According to r²SCAN+rVV10, a neutral Li vacancy (V_Li) in Li2HgSiSe4 (space group I-42m, no. 121) (32-atom cell, from the pure elements) has a formation energy of 3.35 eV.
At the DFT-HSE06 level, Ba3Fe3Si2TaO14 (space group P321, no. 150) (remark: not the ground state) shows a computed widest gap near the Fermi level of 3.832 eV, a computed gap between filled and empty levels of 3.832 eV and a largest spin moment on one atom of 4.001 μB.
According to DFT-HSE06, SrCrF4 (space group I4/mcm, no. 140) has a computed widest gap near the Fermi level of 4.307 eV, a computed gap between filled and empty levels of 4.307 eV and a largest spin moment on one atom of 3.290 μB.
According to EAM (force field), Ni8Cu2Au (space group C2/m) has a transverse speed of sound in a polycrystal of 2.505 km/s and an elastic Debye temperature of 369.2 K.
According to DFT-PBEsol, the (110) surface plane of Ti4InGa (space group C2/m, no. 12) (11.4 Å film) has a work function of 3.33 eV.
At the DFT-r2SCAN level, BaMgS2O8 (space group R-3, no. 148) shows a mean electron effective mass of 0.50 m_e.
At the DFT-r2SCAN level, the (10-10) surface plane of YAuO2 (space group P63/mmc, no. 194) (12.2 Å film) shows a surface energy of 0.81 J/m2.
At the PET-OMat-S (machine-learned potential) level, Na2SnCl4 (space group Cmmm, no. 65) shows a volume of 28.3 Å³/atom.
At the rMS-RPBEl level, the (001) surface of CrAl12 (space group Im-3) (11.2 Å film) shows a work function of 3.93 eV.
According to DFT-HSE06, the (100) surface plane of Zr3Ta2C5 (space group C2/m, no. 12) (18.7 Å film) (remark: doubtful: it includes the strain energy of another functional's geometry) has a surface energy of 4.44 J/m2.
According to DFT-r2SCAN, the (110) surface plane of W4Rh5Zn (space group P4/mmm, no. 123) (3.9 Å film) has a work function of 4.58 eV.
At the DFT-r2SCAN level, TaAu5 (space group Amm2) shows a density of states within about 0.2 eV of the Fermi level of 0.440 states/eV per atom, a shear modulus (Hill average) of 34.55 GPa, a Young's modulus (Hill average) of 97.00 GPa, a Poisson's ratio (Hill average) of 0.404, a longitudinal speed of sound in a polycrystal of 3.401 km/s and a transverse speed of sound in a polycrystal of 1.367 km/s.
At the r²SCAN-L level, substitutional Pt on the S site (Pt_S) (site 2 of 3) in Cu2C3S3 (space group P-1, no. 2) (1 in 12) (remark: doubtful: it includes the strain energy of another functional's geometry) shows a substitution energy of 2.11 eV.
At the MS0 level, the (11-20) surface plane of In3Ga2As4Sb (space group R3m, no. 160) (6.4 Å film) (remark: doubtful: it includes the strain energy of another functional's geometry) shows a surface energy of 0.52 J/m2.
At the r²SCAN+SOC level, a neutral Pt antisite on the Sc site (Pt_Sc) in ScPt2Zn (space group I4/mmm, no. 139) (32-atom cell) shows a density of states within about 0.4 eV of the Fermi level of 0.290 states/eV per atom.
At the DFT-PBEsol level, Ag2AlBSe4 (space group I-4) (remark: without LO-TO splitting) shows a highest zone-center phonon frequency of 544 cm-1.